compound  system  functional  remark  incorporation energy (negative if favourable) [eV]
GaN(11-20) clean surface  reaction Zn (adatom) + Ga (top layer) → Zn (top layer) + Ga (adatom) (incorporation of an adatom), 1.14 nm² supercell  rev-vdW-DF2//r2SCAN+rVV10  not checked against measurements  0.25
clean (001) surface of germanium with 2×1 periodicity  reaction Se (adatom) + Ge (top layer) → Se (top layer) + Ge (adatom) (incorporation of an adatom), 2.56 nm² supercell  RPBE//r2SCAN+rVV10  not checked against measurements  -0.19